Computed values

Task: estimate the B2GP-PLYP-D3(BJ)//ωB97X-D3(BJ) result for gaseous Co(SiH3)(CO) (name: carbonyl(silyl)cobalt) (remark: not checked against measurements).
Answer: IE_ad (rearranged cation structure) 7.70 eV

Task: estimate the CCSD(T)//ωB97X-D3(BJ) result for gaseous SeCl(NHtBu) (name: (tert-butylamido)chloroselenium) (remark: not checked against measurements; the ion is at best metastable).
Answer: AIE 8.17 eV

Task: estimate the B2GP-PLYP-D3(BJ)//ωB97X-D3(BJ) result for gaseous AsH2(NiPr2) (name: (diisopropylamino)arsine) (remark: not checked against measurements; the ion is at best metastable).
Answer: AIE 7.30 eV, electron affinity E(optimized neutral) − E(optimized anion) -0.63 eV and negative-ion vertical detachment energy 1.20 eV

Task: estimate the ωB97M-V//ωB97X-D3(BJ) result for gaseous NbHEt2 (name: diethylhydridoniobium) (remark: not checked against measurements).
Answer: AIE 6.25 eV

Task: estimate the PBE0-D3(BJ)//ωB97X-D3(BJ) result for gaseous AlCl2(hmds) (name: (bis(trimethylsilyl)amido)dichloroaluminium) (remark: not checked against measurements).
Answer: AIE 8.28 eV, electron affinity E(optimized neutral) − E(optimized anion) 0.90 eV and negative-ion vertical detachment energy 2.35 eV